First-principles data

When a Si atom (bonded to 3 H and N; Si-N 1.75 Å; one of 2 alike) of intact adsorbed trisilylamine on fluorinated (-111) surface of monoclinic HfO<sub>2</sub> with 18.3 F atoms per nm² (0.76 nm⁻² coverage) is calculated with HSE06 ΔSCF on r²SCAN+rVV10 geometries (remark: not checked against measurements; the surface is metastable, as it has a lower form; a bond of the surface opens), the ΔE<sub>B</sub>(Si 2p3/2) relative to gaseous SiH<sub>3</sub>(NSi<sub>2</sub>H<sub>6</sub>) (reference Si bound to 3 H and N) is -0.41 eV.
We ran HSE06 ΔSCF on r²SCAN+rVV10 geometries on a Si atom (in C3H9Si; bonded to 3 C, and to O of the surface) of reacted SiMe3Cl (split into C3H9Si (on O) and Cl (on Zr)) on fluorinated (001) surface of monoclinic ZrO<sub>2</sub> with a bridging F coverage of 7.5 nm⁻² (0.93 nm⁻² coverage) (remark: not checked against measurements; other products may be lower) and found that its Si 2p3/2 core-electron binding energy shift (ΔCEBE) from the Si site with 3 C and one Cl as bonded neighbours in an isolated SiMe3Cl molecule is -0.66 eV.
When a Si atom (in H8NSi3; bonded to 3 H and N, and to Cu of the surface) of reacted trisilylamine (split into H8NSi3 (on Cu) and H (on Cu)) on pristine copper (100) substrate (0.99 nm⁻² coverage) is calculated with RPBE ΔSCF on r²SCAN+rVV10 geometries (remark: not checked against measurements; other products may be lower), the ΔBE(Si 2p3/2) vs. Si bonded to 3 H and N in SiH<sub>3</sub>(NSi<sub>2</sub>H<sub>6</sub>)(g) (adsorbate-free surface work function added) is -1.67 eV.
We ran r²SCAN ΔSCF on r²SCAN+rVV10 geometries on a Si atom (in C4H9Si; bonded to 4 C) of reacted SiMe4 (split into C4H9Si (on Si) and 3 × H (on N)) on bare (0001)-oriented β-Si<sub>3</sub>N<sub>4</sub> surface (0.67 nm⁻² coverage) (remark: not checked against measurements; the surface is metastable, as it has a lower form; other products may be lower) and found that its core-level Si 2p3/2 binding-energy shift (relative to Si bonded to 4 C in gaseous SiMe4) is 0.48 eV, its initial-state part of the Si 2p3/2 shift (relative to Si bonded to 4 C in gaseous SiMe4) is 1.85 eV and its final-state (screening) part of the Si 2p3/2 shift (relative to Si bonded to 4 C in gaseous SiMe4) is -1.37 eV.